{"compound": "Ti_Nb substitutional defect in amorphous Ni₆₀Nb₄₀", "system": "avg. over sites", "method": "RPBE on r²SCAN geometries", "remark": "not checked against measurements; a learned potential made the glass; only 2 sites gave a value", "substitutional energy with respect to bulk titanium and bulk niobium [eV]": -0.35}
{"compound": "zinc-blende GaP", "space_group": "F-43m", "system": "Li on Ga's site, net spin 1 μB at charge -1 and 0 μB at charge -2", "method": "DD-r²SCAN", "remark": "such values missed their lab check", "vertical emission energy for radiative capture of an electron by the defect in charge state -1 [eV]": 1.67, "vertical absorption energy for exciting a valence band electron to the defect at charge -1 [eV]": 0.68}
{"compound": "gaseous AlMe2(OtBu)", "system": "name: (tert-butoxo)dimethylaluminium", "method": "binary-encounter-Bethe (BEB) theory on G0W0 levels//ωB97X-D3(BJ)", "remark": "not checked against measurements", "electron-impact total ionization cross section (TICS) at 10 eV [Å²]": 0.0187, "electron-impact total ionization cross section (TICS) at 12 eV [Å²]": 0.565, "electron-impact total ionization cross section (TICS) at 15 eV [Å²]": 2.77, "electron-impact total ionization cross section (TICS) at 20 eV [Å²]": 8.14, "electron-impact total ionization cross section (TICS) at 30 eV [Å²]": 15.7, "electron-impact total ionization cross section (TICS) at 50 eV [Å²]": 21.8}
{"compound": "molybdenum at the Σ3 (111) coherent twin boundary with a [1-10] tilt axis in fcc rhodium", "system": "areal solute density 1.33 atoms/nm²", "method": "r2SCAN", "remark": "this method missed its lab check", "segregation energy at the most favorable segregation site, referenced to the lowest-energy bulk Rh site (negative means segregation is favorable) [eV]": -0.06}
{"compound": "Ce-doped ZnO (P63mc, 2.08% of Zn sites substituted, 8.8×10²⁰ cm⁻³)", "system": "periodic charge-neutral dopants, lattice of the undoped crystal from r2SCAN, site point group m, no spin-orbit coupling", "method": "r2SCAN", "remark": "not checked against measurements; another form is close in energy, and other methods may prefer it; the relaxation didn't fully converge", "spin magnetic moment per dopant atom [μ_B]": 0.93, "magnetic moment of the cerium atom [μ_B]": 0.81, "magnetization on the sites adjacent to Ce [μ_B]": -0.03}
{"compound": "4H-carborundum", "system": "arsenic–phosphorus defect pair (As_Si–P_Si), 4H polytype, charge 0, on the Si site with 4 C at 1.88 to 1.89 Å and the Si site with 4 C at 1.89 to 1.90 Å, atom: As with 4 C at 1.97 to 2.48 Å, part of the defect", "method": "HSE06 ΔSCF on r²SCAN geometries", "remark": "such values missed their lab check", "As 3d XPS chemical shift vs. As on the Si site (q = +1) [eV]": -2.16}
{"compound": "α-aluminium oxide", "space_group": "R-3c, No. 167", "system": "titanium interstitial (Tiᵢ), dopant-favourable growth limit, μ_Ti − μ_Ti(elemental) = -0.5 eV", "method": "r²SCAN with HSE06 band edges", "remark": "a lower state may be missing; an unsure finite-size correction; not checked against measurements", "formation energy at the VBM for charge state -4 [eV]": 42.46}
{"compound": "amorphous indium zinc oxide with an atomic In:Zn ratio of 5:1", "system": "O atom (bonded to 2 In and 1 Zn at 1.93 to 2.10 Å), defect-free quenched configuration #6", "method": "HSE06 on r²SCAN geometries", "remark": "such values missed their lab check; a learned potential made the glass", "¹⁷O C_Q [MHz]": 5.63}
{"compound": "anatase (titanium(IV) oxide)", "system": "zinc at the titanium position (Zn_Ti), charge 0, atom: O with 1 O at 1.52 Å and 2 Ti at 1.95 to 1.99 Å, 2.6 Å from the defect", "method": "r2SCAN", "remark": "metastable, as the same atoms form a lower defect", "ground-state Bader charge of O [e]": -0.64, "defect-induced change in the Bader charge on oxygen [e]": 0.53}
{"compound": "solid W(C14H25N2)2O2 (C14H25N2 has SMILES CC(=NC1CCCCC1)[N-]C1CCCCC1)", "system": "molecular crystal, space group Pna21, 4 formula units per primitive cell, hypothetical packing copied from the Mo analogue", "method": "rev-vdW-DF2", "remark": "this method missed its lab check on differences between like compounds; this functional's sublimation energies depend on the pseudopotentials", "electronic energy change on sublimation (no vibrational terms) [kJ/mol]": 187.5, "ΔH_sub(298 K) estimated as ΔE_static − 2RT [kJ/mol]": 182.5, "ΔE (crystal → unrelaxed gas-phase molecules) [kJ/mol]": 207.2, "negative of the monomer deformation energy in the crystal (−E_def) [kJ/mol]": -19.7}
{"compound": "α-cristobalite SiO₂(101) with a single-silanol density of 4.9 nm⁻²", "system": "gain peak (mostly the O-H stretch of OH bonded to Hf and Si) in the infrared difference spectrum (after less before, reacting groups only, field normal to the surface, 20 cm-1 line width) of the step O-HfCl(OH)2* + H2O → O-Hf(OH)3* + HCl (earlier: HfCl4 binds at O-H and loses Cl as HCl, then H2O replaces the grafted group's Cl with OH, releasing HCl (twice)), A_cell = 1.6 nm²", "method": "r²SCAN+rVV10", "remark": "such values missed their lab check in r2SCAN+rVV10; the product may have lower forms", "harmonic frequency ω [cm⁻¹]": 3697}
{"compound": "metal-insulator-metal structure with W(110) electrodes and an amorphous Al₂O₃ dielectric", "system": "W atom (bonded to 2 O at 2.18 to 2.45 Å and 8 W at 2.72 to 3.19 Å; in the electrode's outer plane) in a stack", "method": "PBEsol ΔSCF on r²SCAN geometries", "remark": "atoms' shifts narrowly missed their lab check; one small model of the interface; the stack has a lower, rebuilt form", "W 4f7/2 core-electron binding energy (CEBE) from the Fermi level, with one-line calibration to experiment [eV]": 31.37, "W 4f chemical shift from the mean binding energy in the electrode interior [eV]": 0.22, "initial-state shift ΔE_B of the W 4f level relative to its mean in the interior of the electrode [eV]": 0.36, "W 4f BE shift due to final-state effects, relative to the mean BE inside the electrode [eV]": -0.14}